Simulation summary

tetragonal AgRh₂Y₃ (P4/mmm, tetragonal) was studied in DFT-r2SCAN, where its reflectance (450 nm) equals 36 %, its reflectance (550 nm) equals 44 %, its reflectance (633 nm) equals 55 % and its reflectance (650 nm) equals 57 %.